First-principles data

| Formula | Symmetry | Case | Functional | Remark | Result |
|---|---|---|---|---|---|
| zinc-blende GaP | F-43m | defect pair of silicon incorporated on the gallium sublattice and a phosphorus vacancy, charge -1, spin 1/2, about C1 symmetry, nucleus: P with 4 Ga at 2.35 to 2.41 Å, 2.41 Å from the atom with the most spin | PBEsol on HSE06 geometries | a lower, rearranged state exists; the isotropic part lacks core polarization; in a test radical the isotropic part was over 25% off the all-electron value | isotropic ³¹P hyperfine coupling a 141 MHz; axial ³¹P hyperfine coupling b (A∥ = a + 2b) 19.2 MHz |
| amorphous In-Ga-O with In:Ga = 2:1 | - | Ga atom (bonded to 4 O; 3.43 Å from the defect) at interstitial H (charge -1; as H on metal; nearest metals Ga at 1.6 Å, In at 2.1 Å, Ga at 3.0 Å, Ga at 3.1 Å and Ga at 3.4 Å) | r²SCAN | such values missed their lab check; a learned potential made the glass; usually not the lowest form at this charge | quadrupole coupling C_Q of ⁷¹Ga 23.5 MHz; field-gradient asymmetry η 0.55 |